low-density amorphous structure of InGaZnO₄ at 5.24 grams per cubic centimetre, nearest metal to an H on metal at an O vacancy holding one H (charge -1; with two electrons trapped on metals) by r²SCAN ΔSCF (remark: not checked against measurements; a learned potential made the glass; some sites may ionize in a larger cell; some sites include a lasting rearrangement of the glass; most sites are probably less stable than at charge +1) -> 1σ scatter in ΔE_B(Ga 2p) over 15 sites where the atom is Ga 0.28 eV
amorphous In-Ga oxide (In:Ga = 3:1), metal with a share of the trapped electrons at interstitial H (charge -1; with two electrons trapped on metals) by LAK ΔSCF on r²SCAN geometries (remark: not checked against measurements; a learned potential made the glass; some sites may ionize in a larger cell; some sites include a lasting rearrangement of the glass; most sites are probably less stable than at charge +1) -> 1σ scatter in ΔE_B(Ga 2p) over 4 sites where the atom is Ga 0.24 eV
amorphous In-Ga oxide (In:Ga = 1:1), metal atom (of those within 4 Å) whose 1s level changes most at an O vacancy (charge +2) by HSE06 ΔSCF on r²SCAN geometries (remark: not checked against measurements; a learned potential made the glass; some sites include a lasting rearrangement of the glass) -> 1σ scatter in ΔE_B(Ga 2p) over 6 sites where the atom is Ga 0.51 eV, 1σ scatter in ΔE_B(In 3d) over 10 sites where the atom is In 0.56 eV
gallium zinc oxide (amorphous, 2 Ga per 1 Zn), nearest metal to an H on metal at an O vacancy holding one H (charge -1; with two electrons trapped on metals) by HSE06 ΔSCF on r²SCAN geometries (remark: not checked against measurements; a learned potential made the glass; most sites are probably less stable than at charge +1) -> 1σ scatter in ΔE_B(Ga 2p) over 4 sites where the atom is Ga 0.43 eV
amorphous 1:3:2 indium-gallium-zinc oxide, metal with a share of the trapped electrons at an O vacancy holding one H (charge -1; with two electrons trapped on metals) by HSE06 ΔSCF on r²SCAN geometries (remark: not checked against measurements; a learned potential made the glass; some sites may ionize in a larger cell; some sites aren't minima in HSE06; some sites include a lasting rearrangement of the glass; most sites are probably less stable than at charge +1) -> 1σ scatter in ΔE_B(Ga 2p) over 14 sites where the atom is Ga 0.35 eV
amorphous 1:3:6 indium-gallium-zinc oxide, nearest metal to an H on metal at an O vacancy holding two H (charge +2) by LAK ΔSCF on r²SCAN geometries (remark: not checked against measurements; a learned potential made the glass; some sites aren't minima in HSE06; some sites include a lasting rearrangement of the glass) -> 1σ scatter in ΔE_B(Ga 2p) over 4 sites where the atom is Ga 0.21 eV
gallium zinc oxide (amorphous, 5 Ga per 1 Zn), nearest metal to an H on metal at an O vacancy holding one H (charge -1; with two electrons trapped on metals) by LAK ΔSCF on r²SCAN geometries (remark: not checked against measurements; a learned potential made the glass; most sites are probably less stable than at charge +1) -> 1σ scatter in ΔE_B(Ga 2p) over 4 sites where the atom is Ga 0.22 eV